Simulation summary

tetragonal PaTcGe [#129] by r²SCAN => rms Fermi velocity 2.64 10⁵ m/s
monoclinic ThBeAs₂ [#14] by HSE06 => calculated minimum direct energy gap 0.60 eV
monoclinic AgBiS₂ [#15], temperature: 300 by HSE06 => lattice thermal conductivity along the c axis at 300 K (BTE, HSE06) 0.69 W/(m K) [expt.: AgBiS2 (phase not stated): thermal conductivity 0.68 W/(m K) (298 K, lattice part, n-type)]
3R-WSe₂, carriers: electrons by a thermal average over PBEsol's bands (fitted to HSE06's, with spin-orbit coupling) => HSE06 conductivity effective mass of electrons 0.485 m0
monoclinic Tl₂Sn₂S₅ [#15] by r²SCAN+rVV10 => magnetization M 0.00 μB per atom
KNi2CoO6 [Cmcm], element: Co by r²SCAN+U => principal component of the electric field gradient at the cobalt nucleus -0.97 10²¹ V/m², asymmetry parameter of the electric field gradient at the cobalt site 0.43, cobalt-59 NQCC 9.90 MHz, highest ⁵⁹Co nuclear quadrupole resonance (NQR) frequency 2.08 MHz
AlTa3O6 [P6322] by r²SCAN => formation energy per atom -2.69 eV per atom
WOCl4 [I4] by r²SCAN+rVV10 => bulk modulus B 16 GPa
tetragonal Ba₃Bi₂O₆ [#139] by r²SCAN => formation energy per atom -2.18 eV per atom
SiS2F12 [R-3m] by HSE06+D3 => cell volume per atom 15.7 Å³/atom
orthorhombic Na₄GaAlTa₂O₁₀ [#26], gap: HSE06, wavelength: 1550, thickness: 500 by an independent-particle absorption spectrum (r²SCAN, shifted to HSE06's gap) => calculated absorption onset offset E_onset − Eg 0.57 eV, 1550 nm refractive index 1.87, birefringence (λ = 1550 nm) 0.007
LiVFe2Si2 [P-3m1] by r²SCAN => cell volume per atom 11.6 Å³/atom
Cu4TiTeSe3 [R3m] by HSE06 => magnetization M 0.00 μB per atom
orthorhombic RuO₂ [#60] by r²SCAN+rVV10 => density 7.18 g/cm3, energy relative to competing phases 46 meV/atom, cohesive energy 5.32 eV per atom, density of states at the Fermi energy 0.20 per eV per atom [expt.: RuO2 (P42/mnm): cohesive energy 5.02 eV per atom (heats of formation); RuO2 (tetragonal, P42/mnm): density 6970 kg/m³ (298 K)]
monoclinic Mg₂RhSi₂(001) [#12] by r²SCAN => E_vac − EF 4.38 eV
rhombohedral Bi₂TeSe₂ [#160] by r²SCAN => density 7.25 g/cm3, energy relative to competing phases 1 meV/atom, cohesive energy 2.76 eV per atom [expt.: Bi2TeSe2 (tetradymite structure, R-3m): density 7.94 g/cm³ (from X-ray cell)]
Sc3Pt8Ga19 [P63/mmc] by r²SCAN => wavenumber of the softest optical phonon 39 cm⁻¹, maximum zone-center phonon frequency without the nonanalytic correction 258 cm⁻¹, in-phase vibration frequency of Sc and its periodic replicas 159 cm⁻¹
orthorhombic Zr₃NiO [#63] by r²SCAN => density 7.21 g/cm3, energy relative to competing phases -25 meV/atom, cohesive energy 6.31 eV per atom, density of states at the Fermi energy 0.63 per eV per atom
tetragonal AlTa₂O₆ [#136] by r²SCAN => calculated Kane energy parameter of the lowest vertical band-to-band transition 0.09 eV
LuTaC2 [R-3m] by G₀W₀@r²SCAN => G0W0 electron lifetime at 2 eV 14.7 fs, mean free path for inelastic scattering of 2 eV electrons at the G0W0 level 8.6 nm, mean free path for inelastic scattering of 5 eV electrons at the G0W0 level 2.3 nm, G0W0 hole lifetime at 2 eV 10.5 fs, inelastic scattering length of holes at 2 eV in the G0W0 approximation 4.8 nm
tetragonal SmNi₂P₂ [#139] by r²SCAN (remark: 4f moments left out) => magnetization M 0.00 μB per atom
triclinic Bi₂OF₄ [#2] by HSE06 => calculated band-gap energy 5.60 eV
rhombohedral LaFe₆Ni₂TlSb₂₄(10-11) [#148], spin-restricted by r²SCAN => specific surface energy 0.81 J m-2
orthorhombic ZnAlGeN₃ [#21] by r²SCAN => magnetization M 0.00 μB per atom
α-GeTe [R3m], temperature: 900, bands: hse06, carriers: electrons, doping: 19 by phonons at Γ and the response to a field (r²SCAN+rVV10) => AMSET input static dielectric constant ε0 81.5, effective polar optical phonon energy 20 meV
MgCoGa2 [I4/mmm] by r²SCAN => cell volume per atom 14.3 Å³/atom
Ba3Mg2As2F4 [I4/mmm], (107) surface by r²SCAN => specific surface energy 0.65 J m-2
rhombohedral CoAlO₃ [#161], temperature: 300, grain: 20 by r²SCAN => lattice thermal conductivity along the c axis at 300 K (BTE, r2SCAN) 68.44 W/(m K)
cubic LiBaN [#198] by r²SCAN+rVV10 => density 5.23 g/cm3, energy relative to competing phases -3 meV/atom, cohesive energy 3.47 eV per atom
monoclinic As₄S₅ [#11] by HSE06+D3 => calculated band-gap energy 2.37 eV
monoclinic Cd₄AsPI₂ [#7] by r²SCAN+rVV10 => density 5.19 g/cm3, energy relative to competing phases 14 meV/atom, cohesive energy 2.20 eV per atom
monoclinic SrCa₂GeS₄ [#8], wavelength: 580, thickness: 500, diameter: 5, bias: 0, gap: HSE06, bands: semilocal by HSE06, with r²SCAN's spin-orbit correction => calculated photodiode band gap 1.72 eV